(001)-oriented LaY₃Sc₄O₁₂ surface (Pm); DFT-r2SCAN; specific surface energy 1.38 J/m²
(112)-oriented dihafnium silicide surface (I4/mcm); DFT-PBEsol; specific surface energy 2.44 J/m²
(0001)-oriented ErLu₂Fe₉ surface (R-3m); DFT-r2SCAN; specific surface energy 1.93 J/m²
(111)-oriented D022 TaPd₃ surface; DFT (LDA); specific surface energy 2.57 J/m²
(101)-oriented Ag₂CuPSe₄ surface (I-4); DFT-r2SCAN; specific surface energy 0.25 J/m²
(116)-oriented Mn₃Co₄Si surface (I4/mmm); DFT-r2SCAN; specific surface energy 2.50 J/m²
K3SbTe3 (P213), (111) surface; r2SCAN+rVV10; specific surface energy 0.32 J/m²
(001)-oriented BaCu₃O₄ surface (Cmmm); DFT-r2SCAN; specific surface energy 0.58 J/m²
(010)-oriented Mg₇Cd₂₄ZnTe₃₂ surface (Fmm2); DFT-r2SCAN; specific surface energy 0.29 J/m²
(102)-oriented Ge₄S₉ surface (Pca2₁); r2SCAN+rVV10 (remark: may be polar); specific surface energy 0.36 J/m²
LuVO3 (Pnma), (140) surface; r2SCAN+U; specific surface energy 1.75 J/m²
(110)-oriented Cu₁₆Zn₈SnGe₇S₃₂ surface (P-42m); DFT-r2SCAN (remark: may be polar); specific surface energy 0.58 J/m²
(10-11)-oriented CeIr₃ surface (R-3m); DFT-r2SCAN; specific surface energy 2.02 J/m²
(010)-oriented ZrBi surface (Cmcm); DFT (LDA); specific surface energy 0.89 J/m²
(010)-oriented Zr₂BN surface (Cmcm); DFT-r2SCAN; specific surface energy 1.53 J/m²
(112)-oriented Sc₄HfN₅ surface (I4/mmm); DFT-r2SCAN; specific surface energy 1.84 J/m²
(114)-oriented Fe₂BeSi surface (I4/mmm); DFT-r2SCAN; specific surface energy 2.27 J/m²
(110)-oriented ScZn₁₁Al surface (C2/m); DFT-r2SCAN; specific surface energy 0.97 J/m²
(211)-oriented Ca₂ZnAs₂ surface (Ibam); DFT-r2SCAN; specific surface energy 0.70 J/m²
(10-11)-oriented Sc₅GeTe₄ surface (R-3m); r2SCAN+rVV10; specific surface energy 1.02 J/m²
(011)-oriented MnP-type molybdenum monoarsenide surface (Pnma); DFT-r2SCAN; specific surface energy 1.38 J/m²
Ti4GaSi7 (I-4m2), (116) surface; DFT-r2SCAN; specific surface energy 1.71 J/m²
(131)-oriented Y₅HfN₆ surface (C2/m); DFT-r2SCAN; specific surface energy 1.22 J/m²
LiIrAl2 (Fm-3m), (110) surface; DFT-r2SCAN; specific surface energy 1.48 J/m²